First-principles data

Calculations on near-interface N vacancy in Si2N2O/Si(001) (depth 0.4 Å in Si (interface 2), site coordinated by 3 Si) with r2SCAN meta-GGA (remark: one site in one model; the same calculation in HSE06 missed its lab check) yield an effective correlation energy U for defect charge q = 0 of -0.22 eV.
With HISS, we obtain for O vacancy near the amorphous Al2O3/amorphous InGa3Zn2O8 interface (1.9 Å from interface 1 in a-Al2O3, coordinated by 2 Al and 1 Ga) (remark: one site in one model; a nearby site is lower; a lower state of another sort isn't counted; a lower structure may be missing; the same calculation in HSE06 missed its lab check) an effective correlation energy U for defect charge q = +1 of -0.42 eV.
Calculations on a Ge-centred dangling bond with Si₂Ge back-bonds near the SiO2/Si0.5Ge0.5(001) interface with Si0.5Ge0.5 at its own relaxed lattice constant (depth in Si0.5Ge0.5 = 0.9 Å, relative to interface 1) with HISS (remark: one site in one model; the same calculation in HSE06 failed its lab check on Si and SiC) yield an effective correlation energy U for defect charge q = 0 of 0.91 eV.
Calculations on interstitial H near the interface of pseudomorphic Si0.5Ge0.5 on Si(001) (1.4 Å into the Si0.5Ge0.5 from interface 1, bonded to 1 Ge + 1 Si at charge +1, bonded to 1 Si at charge -1) with TASK (remark: one site in one model; its depth differs with its charge; the same calculation in HSE06 missed its lab check) yield an effective correlation energy U for defect charge q = 0 of -0.42 eV.
Calculations on self-trapped holes (a peroxide at charge +2) in amorphous In-Ga-Zn oxide (In:Ga:Zn = 1:3:2) (on atoms within a few Å of an O site at the top of the valence band, originally bonded to Ga at 1.82 Å, Zn at 1.91 Å, Zn at 2.07 Å) with HSE06 hybrid DFT (remark: a learned potential made the glass; not checked against measurements, and a related check on crystals missed; a single hole may be bound too weakly; one site in one model) yield an effective Hubbard correlation energy U of the defect of -0.81 eV.
Calculations on a near-interfacial C_i defect in the SiO2-on-4H-SiC(1-100) structure (0.9 Å into the 4H-SiC from interface 1, bonded to 3 C at charge +2, bonded to 3 C + 1 Si at charge -4) with r2SCAN meta-GGA (remark: one site in one model; includes a wider rearrangement of the stack; the defect moves or rebonds away from this site; the same calculation in HSE06 missed its lab check) yield an effective correlation energy U for defect charge q = +1 of 1.19 eV and an effective correlation energy U for defect charge q = 0 of 1.27 eV.
With TASK, we obtain for interstitial hydrogen near the interface between amorphous HfO2 and the underlying amorphous SiO2 (on the a-SiO2 side, 2.5 Å from interface 2, bonds: 1 O at charge +1, 1 Si at charge -1) (remark: one site in one model; includes a wider rearrangement of the stack; the H stays a proton, with its electrons on the stack's own atoms; not converged with the cell's size; the same calculation in HSE06 missed its lab check) an effective correlation energy U for defect charge q = 0 of -3.09 eV.
Calculations on a peroxide defect formed by hole self-trapping (charge state +2) in a-InGaZnO4 (cooling rate 270 K/ps) (on atoms within a few Å of an O site at the top of the valence band, originally bonded to Zn at 1.84 Å, Ga at 1.89 Å, Zn at 1.92 Å) with r2SCAN meta-GGA (remark: a learned potential made the glass; not checked against measurements, and a related check on crystals missed; a single hole may be bound too weakly; one site in one model; the holes would rather be in the valence band) yield an effective Hubbard correlation energy U of the defect of 0.30 eV.